Calculated properties

bare Ru(0001) versus amorphous Si₃N₄ with 4.3 NH₂ and 4.3 NH per nm², initial uptake of bis(ethylcyclopentadienyl)ruthenium after the inhibitor hexafluoroacetylacetone (enol) (100 Pa; a full layer wherever it stays), precursor pressure of 10 Pa
functional: transition-state theory on r2SCAN+rVV10 (no better than guessing on published processes)
remark: this method missed its lab check on sticking probabilities; first steps on ideal surfaces, not a film's selectivity; one patch of a glass that a learned potential made; the slab has a lower form; this approach missed its lab check on selectivity; uptake on Ru(0001) is rough
log10 of the uptake rate ratio of Ru(0001) to Si₃N₄ at 150 °C: 34.7
log10 of the uptake rate ratio of Ru(0001) to Si₃N₄ at 250 °C: 27.0
log10 of the uptake rate ratio of Ru(0001) to Si₃N₄ at 350 °C: 21.9